DFT results

Crystal  Space group  Case  Functional  Surface energy γ [J/m2]
B2 FeCo  Pm-3m  (100) surface  DFT (r2SCAN)  2.97
Heusler Ni2NbGa (331)  Fm-3m  non-spin-polarized  DFT (r2SCAN)  2.05
Mo13 Nb3 (01-11)  R-3m  -  DFT (r2SCAN)  3.18
LiNiVO4  P4122  (110) surface  r2SCAN+U  0.90
As1 Cu1 Hf1 Si1 (112)  P4/nmm  -  DFT (r2SCAN)  1.41
Nb1 Si1 (112)  Cmcm  -  DFT (r2SCAN)  1.78
Al2SiTe  Pna21  (110) surface  r2SCAN+rVV10  0.74
Cu2ZnSiSe3S  Cm  (111) surface  DFT (r2SCAN)  0.48
Fe8 Mn1 (3-1-21)  R-3  -  DFT (r2SCAN)  2.44
sodium yttrium oxide (001)  C2/c  -  DFT (r2SCAN)  0.83
Eu1 Ge1 Li2 Se4 (101)  I-42m  -  DFT (r2SCAN)  0.50
calcium pyroniobate (20-1)  C2/m  -  DFT (r2SCAN)  0.84
calcium monophosphide (10-10)  P-62m  -  DFT (r2SCAN)  1.06
Bi2 Sr1 Zn1 (107)  I4/mmm  -  DFT (r2SCAN)  0.48
BaIrIn2  Cmcm  (010) surface  r2SCAN+rVV10  0.82
UMn  Fd-3m  (331) surface  DFT-PBEsol  2.52